Simulation summary

HCl-covered InP(110) (8.2 HCl/nm², initially bare), 1.47 nm² cell; r2SCAN+rVV10 (remark: a rebuilt layer, which a real surface needn't reach); broken back-bond count per simulation cell 11
Ru(101̄0) slab, initially bare, with I surface coverage of 6.5 atoms per square nanometre, 0.92 nm² cell; r2SCAN+rVV10 (remark: its electronic state is in doubt; r2SCAN+rVV10's magnetism here may be an artefact); broken back-bond count per simulation cell 0
β-Si3N4(0001) with 6.0 NH2 and 6.0 NH per nm², after adsorbing 0.7 HF per nm², 1.50 nm² cell; r2SCAN+rVV10; broken back-bond count per simulation cell 0
initially bare bixbyite Y₂O₃(111) after replacing 1.5 O per nm² with S, 1.94 nm² cell; r2SCAN+rVV10; broken back-bond count per simulation cell 0
m-WO₃(001), initially bare, θ(HF) = 5.5 nm⁻², 1.08 nm² cell; r2SCAN+rVV10; broken back-bond count per simulation cell 0
Nb(110) slab, initially bare, with F surface coverage of 1.1 atoms per square nanometre, 0.92 nm² cell; r2SCAN+rVV10; broken back-bond count per simulation cell 0
initially bare anatase TiO₂(001) surface at an adsorbed HF coverage of 1.6 nm⁻², 1.28 nm² cell; r2SCAN+rVV10 (remark: a rebuilt layer, which a real surface needn't reach; the starting surface has a lower form); broken back-bond count per simulation cell 2
Cu(100) slab, initially bare, with S surface coverage of 11.8 atoms per square nanometre, 1.01 nm² cell; r2SCAN+rVV10 (remark: a rebuilt layer, which a real surface needn't reach); broken back-bond count per simulation cell 50
initially bare 4H-SiC(112̄0) after adsorption of 7.5 F per nm², 1.07 nm² cell; r2SCAN+rVV10; broken back-bond count per simulation cell 0
clean Si₀.₅Ge₀.₅(100)-p(2×2) with asymmetric dimers after uptake of 9.8 O/nm², 1.23 nm² cell; r2SCAN+rVV10 (remark: a rebuilt layer, which a real surface needn't reach; one random arrangement of the alloy); broken back-bond count per simulation cell 15
bare HfO₂(001) (monoclinic, rearranged, 8.5 HBr adsorbed per nm²), 1.05 nm² cell; r2SCAN+rVV10 (remark: a rebuilt layer, which a real surface needn't reach); broken back-bond count per simulation cell 11
NiAl(110) surface carrying 13.0 adsorbed sulfur atoms per nm², with no adsorbates beforehand, 0.92 nm² cell; r2SCAN+rVV10 (remark: a rebuilt layer, which a real surface needn't reach; r2SCAN+rVV10's magnetism here may be an artefact); broken back-bond count per simulation cell 33